Calculated properties

Be:Hf0.5Zr0.5O2 in the antipolar Pbca phase, 3.12 cation% Be, with compensating V_O on 1.56% of O sites, fully relaxed, single Zr16Hf15BeO63 SQS
functional: PBEsol
remark: not checked against measurements
shortest edge of the pseudocubic cell: 4.995 Å
middle edge of the pseudocubic cell: 5.070 Å
longest edge of the pseudocubic cell: 5.241 Å